r2SCAN+U predicts that BiCrO₄ (Fddd) has a magnetic polarization J of 0.14 T and a Fermi-level spin polarization of 100 %.
r2SCAN predicts that C₆Cs₂KMnN₆ (P2₁/c) has a magnetic polarization J of 0.066 T.
r2SCAN gives MgVSn4 (I4/mcm) a magnetic polarization J of 0.23 T and a Fermi-level spin polarization of -58 %.
r2SCAN+rVV10 gives PSbY₃ (Pnma) a magnetic polarization J of 0.017 T and a Fermi-level spin polarization of -10 %.
r2SCAN gives Ca₂F₉LiRb₃ (P3̄m1) a magnetic polarization J of 0.048 T and a Fermi-level spin polarization of -100 %.
r2SCAN predicts that In₂LaSr₃ (Pmc2₁) has a magnetic polarization J of 0.012 T and a Fermi-level spin polarization of -7 %.
r2SCAN predicts that Fe4Rh5Cu (P4/mmm) has a magnetic polarization J of 1.62 T and a Fermi-level spin polarization of -54 %.
r2SCAN+U gives CaMg30MnO32 (P4/mmm) a magnetic polarization J of 0.096 T.
r2SCAN+U gives F₆InNiTl₂ (Fm3̄m) a magnetic polarization J of 0.074 T.
r2SCAN predicts that Pd₂Pt₃Rh₃ (C2/m) has a magnetic polarization J of 0.40 T and a Fermi-level spin polarization of 12 %.
r2SCAN+U gives AgCl₆NpTl (P3̄1c) a magnetic polarization J of 0.12 T.
r2SCAN+U predicts that AtEuNiO₆ (P312) has a magnetic polarization J of 0.77 T.
r2SCAN gives Fe₂Ir₂Ni₅ (C2/m) a magnetic polarization J of 1.18 T and a Fermi-level spin polarization of -52 %.
r2SCAN predicts that NiRhPdPt (I-4m2) has a magnetic polarization J of 0.60 T and a Fermi-level spin polarization of -55 %.
r2SCAN predicts that CoScZn (P6̄2m) has a magnetic polarization J of 0.070 T and a Fermi-level spin polarization of -8 %.
r2SCAN+rVV10 predicts that Bi₂Eu₂KRb (P4mm) has a magnetic polarization J of 0.62 T.
r2SCAN predicts that FeRhV₂ (P4/mmm) has a magnetic polarization J of 0.19 T and a Fermi-level spin polarization of 17 %.
r2SCAN predicts that Al₃Ni₁₂Ti (P4/mmm) has a magnetic polarization J of 0.16 T and a Fermi-level spin polarization of -71 %.
r2SCAN+rVV10 gives F₂MnN₂ (C2/m) a magnetic polarization J of 0.80 T.
r2SCAN predicts that V8Rh (I4/mmm) has a magnetic polarization J of 0.040 T and a Fermi-level spin polarization of -9 %.
r2SCAN predicts that γ′-Fe₃NPd has a magnetic polarization J of 1.80 T and a Fermi-level spin polarization of -80 %.
r2SCAN gives CrMn₃Te₄ (P3̄m1) a magnetic polarization J of 0.061 T and a Fermi-level spin polarization of -100 %.
r2SCAN+rVV10 predicts that Cl₆Cu₂Fr₂Na (C2/m) has a magnetic polarization J of 0.037 T and a Fermi-level spin polarization of -100 %.
r2SCAN gives HfFe4Pt (F-43m) a magnetic polarization J of 1.38 T and a Fermi-level spin polarization of -70 %.